Computed values

Fe5Al [P4/mmm] / r²SCAN / magnetisation 2.04 T / spin polarisation at Fermi level -48 %
BaAs2S4 [P1] / r2SCAN+rVV10 / distance to the next valence band 0.37 eV
Li2AgInCl6 [R3] / r2SCAN shifted to the HSE06 gap / refractive index at long wavelengths 1.83 / electronic permittivity 3.34 / refractive index at 589 nm 1.87 / birefringence at long wavelengths 0.006 / birefringence at 589 nm 0.005 / Abbe number 31
La3Zn4Al4 [Immm] / r²SCAN (remark: metallic, and in good metals electrons carry most of the heat) / bulk over shear modulus 1.62 / longitudinal sound speed 4.86 km/s / transverse sound speed 2.83 km/s / mean sound speed 3.14 km/s / Debye temperature 332 K / minimum lattice thermal conductivity 0.74 W/(m K)